Computed values

[CCSD(T)//ωB97X-D3(BJ)] gas-phase dissociation ScH(OMe)2 → Sc(OMe)2 + H (remark: not checked against measurements): bond dissociation energy at 0 K = 3.10 eV
[transition-state theory on HSE06-D3(BJ)//r2SCAN+rVV10] a-Ta2O5 with a surface OH coverage of 4.7 per nm², reaction O-H* + MoO2Cl2 → O-MoO2Cl* + HCl at a full inhibitor layer of aniline (bound by aniline + OH* → C6H6N* + H2O; 3.9 per nm²), less one molecule per cell,, 1.27 nm² slab cell, gas phase at 10 Pa (remark: not checked against measurements; one patch of a glass that a learned potential made; the slab has a lower form; with estimated vibrations): Arrhenius activation energy of the reaction from the adsorbed state (400 °C) = 0.70 eV, log10 of the rate constant of the reaction from the adsorbed state in s⁻¹ (400 °C) = 8.0, log10 of the reverse rate constant in s⁻¹ (400 °C) = 9.2, log10 of the reaction probability per collision (400 °C) = -4.2
[r2SCAN on r2SCAN+rVV10 geometries] carbon-doped oxide (SiCOH) with one CH3 per Si (amorphous Si22C22O33H66 model), reaction Si-O + H2 → Si-H + H-O of one molecule with one Si-O bond, cleavage of one 1.63 Å bond chosen for a low-lying product, between an attacked Si bonded to 3 O and 1 C and a leaving O bridging 2 Si at an angle of 135° (remark: barely checked against measurements; the glass is a bond-switching model; probably about 0.2 eV too low, to judge by coupled cluster on molecules): transition-state energy (relative to the free gas and the empty glass) = 2.61 eV, activation barrier (from the molecule's lowest state beside the bond) = 2.27 eV
[LAK on r2SCAN geometries] a-InGaZnO4 model prepared by cooling at 3 K/ps, O atom (bonded to 1 In, 1 Ga and 1 Zn; 3.61 Å from the defect) at an O vacancy holding one H (charge +1; as H on metal; the missing O was bonded to 3 In and 1 Zn; nearest metals Zn at 2.0 Å, In at 2.0 Å, In at 2.7 Å, In at 3.1 Å and Ga at 3.3 Å) (remark: such values missed their lab check; a learned potential made the glass): quadrupole coupling C_Q of ¹⁷O = 5.01 MHz